DFT results

| formula | space group | system | method | remark | result |
|---|---|---|---|---|---|
| AuPS$_2$ | Pm | under biaxial strain of -1% in the (100) plane | r2SCAN+D3(BJ) | - | energy relative to the unstrained cell 1.790 meV/atom; mean in-plane stress, positive in tension -1.324 GPa |
| ordered Ga$_{0.25}$Al$_{0.75}$As$_{0.25}$Sb$_{0.75}$ | R3m | -1.5% [1$\bar{1}$00] uniaxial strain | PET-OMat-S+D3(BJ) (machine-learned potential) | - | energy relative to the unstrained cell 1.525 meV/atom; uniaxial stress, positive in tension -1.191 GPa |
| Al$_3$PAs$_2$ | P3m1 | under uniaxial strain of +2% in the [1$\bar{1}$00] direction, other dimensions fixed | r2SCAN-L | - | energy relative to the unstrained cell 3.607 meV/atom; uniaxial stress, positive in tension 2.798 GPa |
| NiWO4 | P2/c | -1.5% biaxial strain in the (100) plane | SevenNet-l3i5 (machine-learned potential) | not the ground state | energy relative to the unstrained cell 3.532 meV/atom; mean in-plane stress, positive in tension -3.370 GPa |
| double perovskite barium zinc tungstate | - | under biaxial strain of +1.2% in the (110) plane | r2SCAN | - | energy relative to the unstrained cell 3.146 meV/atom; mean in-plane stress, positive in tension 3.067 GPa |
| CuSc$_2$O | R3m | under biaxial strain of +1.5% in the (0001) plane | SevenNet-0 (machine-learned potential) | - | energy relative to the unstrained cell 2.426 meV/atom; mean in-plane stress, positive in tension 1.837 GPa |
| HPbSeCl | C2/m | +3% (001) biaxial strain, out-of-plane dimension fixed | rVV10 | - | energy relative to the unstrained cell 5.757 meV/atom; mean in-plane stress, positive in tension 1.109 GPa |
| ordered Al$_{0.5}$Ga$_{0.5}$N | R3m | +1.6% (0001) biaxial strain, out-of-plane dimension fixed | r2SCAN | - | energy relative to the unstrained cell 8.827 meV/atom; mean in-plane stress, positive in tension 7.833 GPa |
| 15R-SiC | R3m | +1.6% biaxial strain in the (11-20) plane, other dimensions held | non-SCC DFTB (tight binding) | - | energy relative to the unstrained cell 7.891 meV/atom; mean in-plane stress, positive in tension 6.897 GPa |
| tin telluride | R$\bar{3}$m | under biaxial strain of +0.75% in the (0001) plane | optPBE-vdW | - | energy relative to the unstrained cell 0.737 meV/atom; mean in-plane stress, positive in tension 0.436 GPa |
| PtNiCuAl$_3$ | P3m1 | +2.4% [1$\bar{1}$00] uniaxial strain | LDA | doubtful | energy relative to the unstrained cell 2.201 meV/atom |
| B3 beryllium sulfide | - | +2% (110) biaxial strain, out-of-plane dimension fixed | OFR2 | - | energy relative to the unstrained cell 7.851 meV/atom; mean in-plane stress, positive in tension 4.365 GPa |
| dolomite-type SrMgC$_2$O$_6$ | - | under biaxial strain of -1% in the (0001) plane | r2SCAN | - | energy relative to the unstrained cell 1.404 meV/atom; mean in-plane stress, positive in tension -1.967 GPa |
| SrAl2C2 | P-3m1 | +0.8% biaxial strain in the (0001) plane | rSCAN | - | energy relative to the unstrained cell 1.605 meV/atom; mean in-plane stress, positive in tension 2.355 GPa |
| 2H-barium nickelate | - | under biaxial strain of +1% in the (0001) plane | r2SCAN | - | energy relative to the unstrained cell 1.818 meV/atom; mean in-plane stress, positive in tension 2.159 GPa |
| Mg2ZnCdPt2O8 | Imm2 | +1% uniaxial strain along [010] | MACE-MPA-0+D3(BJ) (machine-learned potential) | - | energy relative to the unstrained cell 0.651 meV/atom; uniaxial stress, positive in tension 1.806 GPa |